Mg₄Zr₅ (#139), (100) slab, 4.7 Å film by HSE06 => calculated bandgap energy 0.00 eV
AuAg₂Sn (#119), (100) slab, 8.6 Å film by HISS => calculated bandgap energy 0.00 eV
PtTeS₄ (#2) by HSE06+D3(BJ) (remark: doubtful) => calculated bandgap energy 0.54 eV
NbSiC₂ (#31), (100) slab, 9.5 Å film by HSE06 => calculated bandgap energy 0.00 eV
BaBiAgSSe₂ (#63) by v2-sregTM => calculated bandgap energy 1.52 eV
InGa₂Al₃Sb₆ (#146) by HSE06 => calculated bandgap energy 0.95 eV
PtCdAg₃ (#8) by HSE06 => calculated bandgap energy 0.00 eV
BaMoF6, (11-20) film, about 11 Å thick (on the ordered crystal's own axes), with H for the outermost F by HISS => calculated bandgap energy 2.28 eV
Zr₃VSe₈ (#166), isolated sheet, 2 layers by PBEsol+DMFT => calculated bandgap energy 0.00 eV
Cs2ZnSnTe4 (I-42m) by HSE06 => calculated bandgap energy 1.70 eV
Mo₂Al (#164), (101̄1) slab, 11.0 Å film by HSE12s => calculated bandgap energy 0.00 eV
RuPt₄Al₂ (#107) by HISS => calculated bandgap energy 0.00 eV